First-principles data

* tetragonal titanium aluminide (P4/mmm, no. 123), L1_0 structure, equibiaxial tension in the (100) plane, stress-free along the normal: RPBE mean in-plane true stress σ∥ (biaxial ε = 9.6%) 8.56 GPa, mean in-plane true stress σ∥ (biaxial ε = 10%) 8.52 GPa, mean in-plane true stress σ∥ (biaxial ε = 10.5%) 8.38 GPa, mean in-plane true stress σ∥ (biaxial ε = 11%) 7.90 GPa, mean in-plane true stress σ∥ (biaxial ε = 12%) 5.53 GPa
* cubic niobium mononitride (Fm-3m, no. 225), under equibiaxial tensile strain in the (110) plane, relaxed along the normal: GGA-PBEsol (remark: in r2SCAN the structure is unstable, or nearly so, even before it's strained) mean in-plane true stress σ∥ (biaxial ε = 24%) 58.6 GPa, mean in-plane true stress σ∥ (biaxial ε = 26%) 59.1 GPa, mean in-plane true stress σ∥ (biaxial ε = 28%) 59.0 GPa, mean in-plane true stress σ∥ (biaxial ε = 30%) 58.7 GPa, mean in-plane true stress σ∥ (biaxial ε = 32%) 57.9 GPa